Task: estimate the PBEsol on r2SCAN geometries result for Rh on Ti's site in amorphous TiB2 (mean over sites) (remark: not checked against measurements; a learned potential made the glass; sites were chosen for an easy hop of the host's atom).
Answer: migration barrier into a neighboring Ti vacancy 1.34 eV

Task: estimate the r²SCAN result for Rh-for-Ti substitution in amorphous TiSi (mean value over the sites sampled) (remark: not checked against measurements; a learned potential made the glass; some hops don't start from their lowest state; sites were chosen for an easy hop of the host's atom).
Answer: migration barrier into a neighboring Ti vacancy 0.74 eV

Q: What does PBEsol on r2SCAN geometries give for In-for-Ti substitution in amorphous Ti₄₂C₁₇N₄₁ (mean value over the sites sampled) (remark: not checked against measurements; a learned potential made the glass; some hops end in hardly any well; sites were chosen for an easy hop of the host's atom)?
A: The migration barrier into a neighboring Ti vacancy is 0.41 eV.

Q: What does PBEsol on r2SCAN geometries give for Cu-for-Ti substitution in amorphous Ti₄₇N₃₃O₂₀ (mean value over the sites sampled) (remark: not checked against measurements; a learned potential made the glass; only 1 site gave a value; sites were chosen for an easy hop of the host's atom)?
A: The migration barrier into a neighboring Ti vacancy is 0.42 eV and the vacancy-hop activation energy relative to Ti self-diffusion (migration barrier difference minus binding energy) is -0.62 eV.

Task: estimate the r²SCAN result for Ir-for-Ti substitution in amorphous Ti₃₈B₂₅N₃₇ (mean value over the sites sampled) (remark: not checked against measurements; a learned potential made the glass; sites were chosen for an easy hop of the host's atom).
Answer: migration barrier into a neighboring Ti vacancy 1.93 eV

Task: estimate the PBEsol on r2SCAN geometries result for Al-for-Ti substitution in amorphous TiB₂ (mean value over the sites sampled) (remark: not checked against measurements; a learned potential made the glass; other atoms move most in some hops; some hops end in hardly any well; sites were chosen for an easy hop of the host's atom).
Answer: migration barrier into a neighboring Ti vacancy 0.86 eV and vacancy-hop activation energy relative to Ti self-diffusion (migration barrier difference minus binding energy) -1.02 eV

Q: What does r²SCAN give for Sb on Ti's site in amorphous Ti42C17N41 (mean over sites) (remark: not checked against measurements; a learned potential made the glass; other atoms move most in some hops; sites were chosen for an easy hop of the host's atom)?
A: The migration barrier into a neighboring Ti vacancy is 0.96 eV.

Q: What does PBEsol on r2SCAN geometries give for Al on Ti's site in amorphous TiSi (mean over sites) (remark: not checked against measurements; a learned potential made the glass; some hops end in hardly any well; sites were chosen for an easy hop of the host's atom)?
A: The migration barrier into a neighboring Ti vacancy is 0.26 eV.